Computed values

compound  case  theory  remark  enthalpy difference with respect to the CsCl-type structure [meV per atom]
L10 PtMn  under a pressure of 10 GPa, starting symmetry P4/mmm  DFT (PBEsol)  doubtful  -16.51